DFT results

r2SCAN+rVV10 predicts that Bi<sub>2</sub>AlLiCs<sub>2</sub> in Ibam has a Li quadrupolar coupling magnitude of 0.080 MHz, a highest-frequency Li NQR line of 0.041 MHz, a V<sub>zz</sub> at the Al nucleus of 0.36 ×10²¹ V/m², an electric field gradient asymmetry η at the aluminum nucleus of 0.11, an Al quadrupolar coupling magnitude of 1.27 MHz and a highest-frequency Al NQR line of 0.380 MHz.
r2SCAN shifted to the HSE06 gap gives ZnNaO in C2/m a refractive index at 589 nm for light polarized along b of 1.81, a refractive index n at 589 nm for polarisation normal to (100) of 2.00 and a n (E ∥ c, λ = 589 nm) of 2.27.